Relaxed structures from a DFT study of these cases:
- a layer of atomic N on the Mo(111) surface; 5.8 N atoms/nm²
- subsurface interstitial N under the Mo(111) surface
- inward diffusion of N at the Mo(111) surface
- outward diffusion of N at the Mo(111) surface
- the transition state for diffusion of N into the Mo(111) surface

They can include metastable forms, forms that only their symmetry keeps from distorting, and reference structures, such as a clean host or a free molecule. Many lattices were held, and may come from another functional. Learned potentials proposed many of the starting structures, and made any amorphous part.

A slab (36 Mo and 3 N atoms), relaxed in rev-vdW-DF2 with the first 9 atoms held:
39
Lattice="7.7127 0 0 -3.8564 6.6794 0 0 0 23.5" pbc="T T F"
Mo 2.571 0 5.5
Mo -1.286 2.227 5.5
Mo 2.571 4.453 5.5
Mo 5.142 0 6.409
Mo 1.286 2.227 6.409
Mo -2.571 4.453 6.409
Mo 0 0 7.318
Mo 3.856 2.227 7.318
Mo 0 4.453 7.318
Mo 2.572 0.001 8.072
Mo -1.285 2.228 8.072
Mo 2.572 4.454 8.072
Mo 5.142 0 9.061
Mo 1.285 2.226 9.061
Mo -2.571 4.452 9.061
Mo 0.004 0.008 9.965
Mo 3.861 2.234 9.965
Mo 0.004 4.461 9.965
Mo 2.577 0.01 10.889
Mo -1.279 2.237 10.889
Mo 2.577 4.463 10.889
Mo 5.152 0.018 11.778
Mo 1.296 2.244 11.778
Mo -2.56 4.471 11.778
Mo 0.002 0.004 12.737
Mo 3.859 2.231 12.737
Mo 0.002 4.457 12.737
Mo 2.603 0.055 13.677
Mo -1.253 2.282 13.676
Mo 2.603 4.508 13.676
Mo 1.27 2.199 14.402
Mo 5.126 4.425 14.402
Mo 1.27 6.652 14.402
Mo 0.082 0.14 15.29
Mo 3.938 2.366 15.29
Mo 0.082 4.593 15.29
N 5.925 1.359 15.534
N 2.069 3.585 15.534
N -1.788 5.812 15.534

A slab (36 Mo and 3 N atoms), relaxed in rev-vdW-DF2 with the first 9 atoms held:
39
Lattice="7.7127 0 0 -3.8564 6.6794 0 0 0 23.5" pbc="T T F"
Mo 2.571 0 5.5
Mo -1.286 2.227 5.5
Mo 2.571 4.453 5.5
Mo 5.142 0 6.409
Mo 1.286 2.227 6.409
Mo -2.571 4.453 6.409
Mo 0 0 7.318
Mo 3.856 2.227 7.318
Mo 0 4.453 7.318
Mo 2.571 -0.001 8.072
Mo 6.424 2.229 8.081
Mo 2.568 4.451 8.079
Mo 5.141 0 9.072
Mo 1.288 2.228 9.061
Mo -2.566 4.455 9.059
Mo -0.001 0.003 9.957
Mo 3.843 2.221 9.967
Mo -0.007 4.457 9.973
Mo 2.566 0.001 10.892
Mo 6.421 2.219 10.894
Mo 2.57 4.457 10.886
Mo 5.135 0.003 11.784
Mo 1.266 2.242 11.784
Mo 5.128 4.447 11.772
Mo 7.681 0.004 12.724
Mo 3.875 2.243 12.737
Mo 0.021 4.451 12.743
Mo 2.531 4.52 13.639
Mo -1.32 6.677 13.605
Mo 6.393 2.173 13.671
Mo 1.396 2.166 14.399
Mo -2.453 4.5 14.389
Mo 1.07 6.644 14.629
Mo 3.719 2.536 15.241
Mo 3.711 6.659 15.269
Mo -0.113 4.11 15.422
N 3.596 4.609 15.534
N -0.271 2.02 15.559
N 0.568 5.724 16.164

A slab (36 Mo and 3 N atoms), relaxed in rev-vdW-DF2 with the first 9 atoms held:
39
Lattice="7.7127 0 0 -3.8564 6.6794 0 0 0 23.5" pbc="T T F"
Mo 2.571 0 5.5
Mo -1.286 2.227 5.5
Mo 2.571 4.453 5.5
Mo 5.142 0 6.409
Mo 1.286 2.227 6.409
Mo -2.571 4.453 6.409
Mo 0 0 7.318
Mo 3.856 2.227 7.318
Mo 0 4.453 7.318
Mo -1.285 2.229 8.08
Mo 2.567 4.45 8.079
Mo -1.285 6.677 8.067
Mo 1.286 2.229 9.052
Mo 5.142 4.449 9.068
Mo 1.29 6.677 9.065
Mo 3.857 2.218 9.962
Mo -0.009 4.459 9.985
Mo 3.849 6.675 9.959
Mo 6.424 2.229 10.917
Mo 2.565 4.452 10.898
Mo -1.281 6.671 10.864
Mo 1.26 2.245 11.749
Mo 5.135 4.441 11.805
Mo 1.285 6.674 11.809
Mo 3.888 2.255 12.715
Mo 3.832 6.676 12.706
Mo 0.043 4.395 12.789
Mo 2.507 0.061 13.493
Mo 2.566 4.488 13.67
Mo 6.379 2.143 13.758
Mo 1.412 2.12 14.398
Mo -2.325 4.516 14.458
Mo 1.164 6.6 14.45
N -0.529 5.498 14.867
Mo 3.757 2.485 15.216
Mo 3.661 6.575 15.301
N 3.689 4.505 15.537
Mo 0.093 3.798 15.604
N -0.202 1.842 15.701

A slab (36 Mo and 3 N atoms), relaxed in rev-vdW-DF2 with the first 9 atoms held:
39
Lattice="7.7127 0 0 -3.8564 6.6794 0 0 0 23.5" pbc="T T F"
Mo 2.571 0 5.5
Mo -1.286 2.227 5.5
Mo 2.571 4.453 5.5
Mo 5.142 0 6.409
Mo 1.286 2.227 6.409
Mo -2.571 4.453 6.409
Mo 0 0 7.318
Mo 3.856 2.227 7.318
Mo 0 4.453 7.318
Mo 2.569 0.001 8.072
Mo -1.286 2.228 8.089
Mo 2.568 4.453 8.078
Mo 5.144 4.446 9.041
Mo 1.276 2.218 9.061
Mo 1.292 6.679 9.073
Mo 7.687 0.034 9.963
Mo 3.867 2.215 9.965
Mo -0.005 4.448 9.976
Mo 2.548 4.439 10.894
Mo -1.256 6.676 10.89
Mo 6.428 2.197 10.958
Mo 5.045 4.587 11.674
Mo 1.354 2.181 11.792
Mo 1.287 6.604 11.873
Mo 3.926 2.197 12.753
N 5.913 3.087 12.759
Mo -0.007 4.278 12.757
Mo 3.847 6.665 12.781
Mo 2.562 4.441 13.704
Mo -1.288 6.628 13.689
Mo -2.386 4.404 14.347
Mo 6.317 1.912 14.374
Mo 1.454 2.105 14.456
Mo 1.118 6.439 14.534
Mo 3.787 2.421 15.333
Mo -0.057 4.122 15.303
Mo 3.83 6.475 15.377
N 3.719 4.455 15.603
N -0.031 1.871 15.807

A slab (36 Mo and 3 N atoms), relaxed in rev-vdW-DF2 with the first 9 atoms held:
39
Lattice="7.7127 0 0 -3.8564 6.6794 0 0 0 23.5" pbc="T T F"
Mo 2.571 0 5.5
Mo -1.286 2.227 5.5
Mo 2.571 4.453 5.5
Mo 5.142 0 6.409
Mo 1.286 2.227 6.409
Mo -2.571 4.453 6.409
Mo 0 0 7.318
Mo 3.856 2.227 7.318
Mo 0 4.453 7.318
Mo 2.569 0.001 8.074
Mo -1.285 2.23 8.08
Mo 2.572 4.453 8.088
Mo 1.296 2.231 9.061
Mo 5.138 4.447 9.065
Mo 1.29 6.668 9.053
Mo 3.836 2.259 9.957
Mo 0.015 4.452 9.97
Mo 3.848 6.661 9.975
Mo -1.257 2.23 10.886
Mo -1.307 6.659 10.881
Mo 2.571 4.459 10.973
Mo 5.046 0.147 11.711
Mo 1.284 2.137 11.815
Mo -2.495 4.409 11.788
Mo 3.862 2.28 12.71
Mo 0.125 4.385 12.796
N 2.066 5.322 12.794
Mo 3.833 6.532 12.801
Mo 6.417 2.172 13.668
Mo -1.297 6.597 13.661
Mo 5.035 0.044 14.383
Mo 1.445 2.038 14.436
Mo 2.554 4.389 14.515
Mo -2.44 4.453 14.479
Mo 3.902 2.161 15.244
Mo -0.04 4.127 15.332
Mo 7.559 0.107 15.419
N -0.252 2.132 15.609
N 3.889 4.814 15.901

A slab (36 Mo and 3 N atoms), relaxed in rev-vdW-DF2 with the first 9 atoms held:
39
Lattice="7.7127 0 0 -3.8564 6.6794 0 0 0 23.5" pbc="T T F"
Mo 2.571 0 5.5
Mo -1.286 2.227 5.5
Mo 2.571 4.453 5.5
Mo 5.142 0 6.409
Mo 1.286 2.227 6.409
Mo -2.571 4.453 6.409
Mo 0 0 7.318
Mo 3.856 2.227 7.318
Mo 0 4.453 7.318
Mo 2.567 0 8.075
Mo -1.288 2.231 8.078
Mo 2.569 4.448 8.078
Mo 5.14 0 9.08
Mo 1.287 2.233 9.053
Mo 5.144 4.447 9.053
Mo 7.699 0 9.946
Mo 3.846 2.212 9.982
Mo -0.01 4.468 9.982
Mo 2.595 0 10.868
Mo 6.411 2.215 10.895
Mo 2.555 4.465 10.895
Mo 1.255 2.255 11.773
Mo 5.111 4.424 11.773
Mo 5.121 0 11.875
Mo 0.079 0 12.598
Mo 3.81 2.259 12.739
Mo -0.046 4.42 12.739
Mo 2.496 0 13.626
Mo 6.297 2.139 13.731
Mo 2.44 4.54 13.731
N 6.108 0 13.812
Mo 1.349 2.163 14.391
Mo -2.508 4.516 14.391
Mo 4.516 0 14.955
Mo 7.487 0 15.288
Mo 3.635 2.619 15.284
Mo -0.222 4.061 15.284
N -0.261 1.996 15.637
N 3.596 4.684 15.636

A slab (36 Mo and 3 N atoms), relaxed in rev-vdW-DF2 with the first 9 atoms held:
39
Lattice="7.7127 0 0 -3.8564 6.6794 0 0 0 23.5" pbc="T T F"
Mo 2.571 0 5.5
Mo -1.286 2.227 5.5
Mo 2.571 4.453 5.5
Mo 5.142 0 6.409
Mo 1.286 2.227 6.409
Mo -2.571 4.453 6.409
Mo 0 0 7.318
Mo 3.856 2.227 7.318
Mo 0 4.453 7.318
Mo 2.548 4.488 8.046
Mo 2.574 0.002 8.066
Mo 6.426 2.226 8.073
Mo 1.257 2.194 9.07
Mo -2.531 4.46 9.069
Mo 1.298 6.665 9.112
Mo 3.747 2.4 9.832
Mo 0.032 4.376 10.013
Mo -3.812 6.606 10.012
N 4.568 0.992 10.912
Mo 6.433 2.099 10.944
Mo 2.608 4.39 10.95
Mo -1.184 6.609 10.927
Mo 1.335 2.123 11.828
Mo -2.513 4.359 11.825
Mo 1.444 6.35 12.147
Mo 3.965 2.094 12.773
Mo 0.054 4.222 12.799
Mo -3.724 6.542 12.814
Mo 6.46 1.951 13.825
Mo -1.187 6.507 13.769
Mo 2.646 4.32 13.854
Mo 1.523 2.002 14.449
Mo -2.337 4.334 14.453
Mo 1.225 6.481 14.664
Mo 3.876 2.318 15.302
Mo -0.006 3.971 15.327
Mo 3.838 6.516 15.384
N -0.105 1.888 15.65
N 3.762 4.443 15.652

A slab (36 Mo and 3 N atoms), relaxed in rev-vdW-DF2 with the first 9 atoms held:
39
Lattice="7.7127 0 0 -3.8564 6.6794 0 0 0 23.5" pbc="T T F"
Mo 2.571 0 5.5
Mo -1.286 2.227 5.5
Mo 2.571 4.453 5.5
Mo 5.142 0 6.409
Mo 1.286 2.227 6.409
Mo -2.571 4.453 6.409
Mo 0 0 7.318
Mo 3.856 2.227 7.318
Mo 0 4.453 7.318
Mo -1.282 2.22 8.05
Mo 2.576 4.45 8.082
Mo -1.292 6.675 8.082
Mo -2.594 4.495 9.032
Mo 1.291 2.217 9.06
Mo 1.295 6.669 9.067
Mo 3.824 2.18 9.975
Mo 0.044 4.467 9.974
Mo 3.857 6.641 10.021
Mo -1.381 2.391 10.716
Mo 2.597 4.374 10.941
Mo -1.237 6.607 10.939
Mo 1.278 2.116 11.833
Mo 5.175 4.351 11.816
N 7.086 1.036 11.881
Mo 1.365 6.606 11.869
Mo 3.913 2.16 12.76
Mo 0.064 4.313 12.768
Mo -3.66 6.346 13.011
Mo 6.476 1.957 13.706
Mo 2.555 4.341 13.786
Mo -1.17 6.522 13.757
Mo 1.495 1.977 14.48
Mo -2.335 4.316 14.501
Mo 1.22 6.509 14.55
Mo 3.867 2.313 15.295
Mo -0.034 3.973 15.322
Mo 3.712 6.466 15.47
N -0.173 1.896 15.618
N 3.72 4.384 15.663

A slab (36 Mo and 3 N atoms), relaxed in rev-vdW-DF2 with the first 9 atoms held:
39
Lattice="7.7127 0 0 -3.8564 6.6794 0 0 0 23.5" pbc="T T F"
Mo 2.571 0 5.5
Mo -1.286 2.227 5.5
Mo 2.571 4.453 5.5
Mo 5.142 0 6.409
Mo 1.286 2.227 6.409
Mo -2.571 4.453 6.409
Mo 0 0 7.318
Mo 3.856 2.227 7.318
Mo 0 4.453 7.318
Mo 2.549 4.412 8.046
Mo 2.57 0.005 8.069
Mo -1.283 2.232 8.067
Mo 5.116 0.036 9.075
Mo 1.293 2.239 9.113
Mo -2.531 4.444 9.069
Mo 3.751 6.513 9.817
Mo 3.905 2.29 10.018
Mo 0.03 4.545 10.01
Mo 2.588 0.115 10.936
N 0.692 1.221 10.929
Mo -1.193 2.288 10.95
Mo 2.612 4.551 10.951
Mo -2.518 4.546 11.82
Mo 5.168 0.11 11.884
Mo 1.479 2.58 12.069
Mo 0.1 0.171 12.796
Mo 3.988 2.408 12.815
Mo 0.047 4.584 12.798
Mo 2.649 0.193 13.767
Mo -1.248 2.292 13.815
Mo 2.616 4.751 13.839
Mo -2.351 4.693 14.444
Mo 5.075 0.152 14.55
Mo 1.575 2.374 14.587
Mo -0.033 4.368 15.331
Mo -0.055 0.184 15.371
Mo 3.912 2.702 15.367
N -0.152 2.273 15.635
N 3.747 4.798 15.652

A slab (36 Mo and 3 N atoms), relaxed in rev-vdW-DF2 with the first 9 atoms held:
39
Lattice="7.7127 0 0 -3.8564 6.6794 0 0 0 23.5" pbc="T T F"
Mo 2.571 0 5.5
Mo -1.286 2.227 5.5
Mo 2.571 4.453 5.5
Mo 5.142 0 6.409
Mo 1.286 2.227 6.409
Mo -2.571 4.453 6.409
Mo 0 0 7.318
Mo 3.856 2.227 7.318
Mo 0 4.453 7.318
Mo 2.569 0.002 8.075
Mo -1.284 2.231 8.078
Mo 2.575 4.45 8.08
Mo 5.141 0.001 9.076
Mo 1.293 2.225 9.054
Mo -2.572 4.454 9.052
Mo 7.701 0.003 9.967
Mo 3.861 2.214 9.982
Mo 0.003 4.467 9.951
Mo 2.59 0.004 10.902
Mo 6.406 2.197 10.878
Mo 2.568 4.476 10.898
Mo 1.304 2.235 11.761
Mo 5.12 4.466 11.757
Mo 1.29 6.675 11.918
Mo -0.053 4.333 12.597
Mo 0.069 0.048 12.712
Mo 3.864 2.321 12.752
Mo 2.654 0.064 13.703
Mo 6.363 2.177 13.672
Mo 2.516 4.693 13.738
N 0.718 5.73 13.873
Mo 1.422 2.231 14.371
Mo -2.415 4.589 14.373
Mo 5.122 0.507 15.044
Mo -0.1 4.18 15.229
Mo -0.047 0.107 15.313
Mo 3.691 2.71 15.301
N -0.251 2.177 15.591
N 3.667 4.762 15.578

A slab (36 Mo and 3 N atoms), relaxed in rev-vdW-DF2 with the first 9 atoms held:
39
Lattice="7.7127 0 0 -3.8564 6.6794 0 0 0 23.5" pbc="T T F"
Mo 2.571 0 5.5
Mo -1.286 2.227 5.5
Mo 2.571 4.453 5.5
Mo 5.142 0 6.409
Mo 1.286 2.227 6.409
Mo -2.571 4.453 6.409
Mo 0 0 7.318
Mo 3.856 2.227 7.318
Mo 0 4.453 7.318
Mo -1.288 2.231 8.078
Mo 2.564 4.45 8.076
Mo -1.287 6.677 8.076
Mo 5.139 0.005 9.063
Mo 1.285 2.228 9.062
Mo -2.572 4.455 9.059
Mo 7.701 0.01 9.958
Mo 3.851 2.219 9.963
Mo -0.006 4.458 9.973
Mo -1.283 2.231 10.909
Mo 2.553 4.453 10.874
Mo -1.289 6.677 10.893
Mo 1.267 2.246 11.795
Mo -2.559 4.445 11.756
Mo 1.257 6.667 11.821
Mo -0.007 0.017 12.694
Mo 3.854 2.248 12.717
Mo 0.009 4.435 12.804
Mo 2.666 4.495 13.561
Mo 2.49 0.062 13.667
Mo 6.341 2.083 13.722
Mo -2.391 4.475 14.381
Mo 1.063 6.623 14.445
Mo 1.326 2.258 14.483
N 0.994 4.567 14.753
Mo 3.722 2.467 15.231
Mo 3.731 6.56 15.257
N 3.641 4.529 15.525
N -0.344 1.825 15.677
Mo -0.463 3.785 15.704

A slab (36 Mo and 3 N atoms), relaxed in rev-vdW-DF2 with the first 9 atoms held:
39
Lattice="7.7127 0 0 -3.8564 6.6794 0 0 0 23.5" pbc="T T F"
Mo 2.571 0 5.5
Mo -1.286 2.227 5.5
Mo 2.571 4.453 5.5
Mo 5.142 0 6.409
Mo 1.286 2.227 6.409
Mo -2.571 4.453 6.409
Mo 0 0 7.318
Mo 3.856 2.227 7.318
Mo 0 4.453 7.318
Mo 6.425 2.224 8.073
Mo 2.575 4.457 8.076
Mo -1.287 6.678 8.077
Mo 5.15 0.007 9.061
Mo 1.282 2.225 9.069
Mo -2.571 4.451 9.052
Mo -0.002 4.444 9.938
Mo 0.013 0.013 9.992
Mo 3.848 2.218 9.964
Mo 2.553 0.027 10.871
Mo -1.271 2.217 10.91
Mo 2.576 4.436 10.888
Mo 5.109 4.443 11.779
Mo 1.325 6.673 11.765
Mo 1.287 2.236 11.889
Mo -0.052 4.561 12.564
Mo 3.909 2.19 12.717
Mo 3.878 6.612 12.813
Mo 2.588 0.015 13.618
Mo -1.213 2.148 13.652
Mo 2.547 4.293 13.703
N 0.744 3.15 13.807
Mo -2.386 4.415 14.391
Mo 1.258 6.615 14.397
Mo 1.368 1.717 15.017
Mo 3.93 2.245 15.244
Mo 0.01 4.516 15.171
Mo 3.542 6.195 15.546
N 3.654 4.225 15.613
N 0.504 0.951 16.464

A slab (36 Mo and 3 N atoms), relaxed in rev-vdW-DF2 with the first 9 atoms held:
39
Lattice="7.7127 0 0 -3.8564 6.6794 0 0 0 23.5" pbc="T T F"
Mo 2.571 0 5.5
Mo -1.286 2.227 5.5
Mo 2.571 4.453 5.5
Mo 5.142 0 6.409
Mo 1.286 2.227 6.409
Mo -2.571 4.453 6.409
Mo 0 0 7.318
Mo 3.856 2.227 7.318
Mo 0 4.453 7.318
Mo 6.423 2.227 8.075
Mo 2.573 4.453 8.076
Mo -1.287 6.678 8.075
Mo 5.152 0.005 9.066
Mo 1.288 2.226 9.068
Mo 5.134 4.449 9.06
Mo 0.001 4.452 9.94
Mo 0.004 0.003 9.979
Mo 3.847 2.211 9.98
Mo 2.553 0.033 10.857
Mo -1.274 2.208 10.907
Mo 2.571 4.441 10.898
Mo 5.174 0.004 11.809
Mo 1.286 2.216 11.837
Mo 5.106 4.418 11.772
Mo -0.077 4.581 12.546
Mo 3.919 2.207 12.778
Mo 3.868 6.61 12.782
Mo -1.257 6.623 13.649
N 0.781 3.182 13.654
Mo 6.481 2.11 13.759
Mo 2.522 4.385 13.776
Mo -2.398 4.464 14.405
Mo 1.177 6.605 14.472
Mo 1.56 1.84 14.82
Mo 3.955 2.414 15.334
Mo -0.078 4.057 15.268
Mo 3.56 6.517 15.39
N 3.674 4.48 15.596
N -0.214 1.886 15.764

A slab (36 Mo and 3 N atoms), relaxed in rev-vdW-DF2 with the first 9 atoms held:
39
Lattice="7.7127 0 0 -3.8564 6.6794 0 0 0 23.5" pbc="T T F"
Mo 2.571 0 5.5
Mo -1.286 2.227 5.5
Mo 2.571 4.453 5.5
Mo 5.142 0 6.409
Mo 1.286 2.227 6.409
Mo -2.571 4.453 6.409
Mo 0 0 7.318
Mo 3.856 2.227 7.318
Mo 0 4.453 7.318
Mo 2.613 0 8.04
Mo 6.425 2.227 8.073
Mo 2.568 4.453 8.073
Mo 5.129 0 9.108
Mo 1.269 2.263 9.065
Mo 5.125 4.416 9.065
Mo 0.197 0 9.828
Mo 3.762 2.232 10.015
Mo -0.094 4.446 10.015
Mo 6.298 2.157 10.944
Mo 2.442 4.521 10.946
Mo -1.378 6.679 10.946
N 2.423 6.677 10.928
Mo 1.167 2.24 11.82
Mo 5.024 4.437 11.819
Mo 0.885 6.679 12.148
Mo 3.656 2.327 12.798
Mo -0.2 4.351 12.798
Mo 3.643 6.678 12.773
Mo 2.291 -0.001 13.807
Mo 6.133 2.121 13.81
Mo 2.276 4.557 13.812
Mo 1.191 2.174 14.449
Mo 5.048 4.504 14.448
Mo 4.704 0 14.663
Mo 3.51 2.532 15.323
Mo -0.346 4.145 15.324
Mo 7.363 0 15.354
N -0.466 2.055 15.631
N 3.392 4.625 15.631
